DFT results

When Ba4PoTe3 (Pm-3m) is calculated with HSE12, the calculated minimum direct energy gap is 2.481 eV.
We ran hybrid DFT (HSE06) on Cs3AsO4 (P63) and found that its calculated minimum direct energy gap is 3.831 eV, its Voigt–Reuss–Hill shear modulus is 2.49 GPa, its Young's modulus (Voigt–Reuss–Hill average) is 6.69 GPa, its elastic stiffness c11 is 7.44 GPa, its elastic stiffness c12 is 5.55 GPa and its elastic stiffness c13 is 6.89 GPa.
When Fr₆Se₂IBr (P6̄m2) is calculated with hybrid DFT (HSE06), the calculated minimum direct energy gap is 2.163 eV.
When Mg3ZnO4 (Pm-3m) (-1% biaxial strain in the (001) plane) is calculated with hybrid DFT (HSE06), the calculated minimum direct energy gap is 5.275 eV.